First-principles data

Sb substituting for Si at the coincidence interface of Pnma NiSi(010) with two sheets of graphene (one solute per 1.13 nm² of interface, 4:21 surface-cell match, rotation angle 12.6°, graphene under 2.4% and 1% in-plane strain) was studied in rev-vdW-DF2 (remark: not checked against measurements; an idealized interface, with no sites tried inside the graphene), where its lowest segregation energy, referenced to a substitutional site in bulk NiSi (negative values favour segregation) equals -2.13 eV. Within r²SCAN, Al substitution for Ni at the (111) TB in MnP-type NiSi (solute on the Ni site 2.5 Å away from the interface plane, boundary area of 1.14 nm² per solute atom) (remark: not checked against measurements) is found to have a ΔE_seg from a substitutional site in bulk NiSi (negative = attractive) of -0.30 eV. As substituting for Si at the coincidence interface of Pnma NiSi(010) with Ta-terminated WC-type TaN(0001) (substituting on the most open Si site, one solute atom per 1.42 nm², matched at 5:19 surface cells, rotated by 7.4°, TaN strained by 3.5% and -3%) was studied in r²SCAN (remark: not checked against measurements; an idealized interface, with no sites tried inside the TaN), where its ΔE_seg from a substitutional site in bulk NiSi (negative = attractive) equals -0.17 eV.